Computed values

## La2CoGa8 [P4/mmm], +1% uniaxial strain along [100]
LDA results
density of states within about 0.4 eV of the Fermi level: 0.436 states/eV per atom

## Cr3NbHf2N6 [P3m1, #156], at 5 GPa
HSE06 results
density of states within about 0.4 eV of the Fermi level: 0.167 states/eV per atom
spin polarisation near the Fermi level: -34.94 %
largest spin moment on one atom: 2.664 μB

## NbGeC2 [P3m1, #156], +1% biaxial strain in the (0001) plane
revTPSS results
density of states within about 0.4 eV of the Fermi level: 0.318 states/eV per atom

## Ta4WCr3N4 [Amm2, #38]
WC results
density of states within about 0.4 eV of the Fermi level: 0.339 states/eV per atom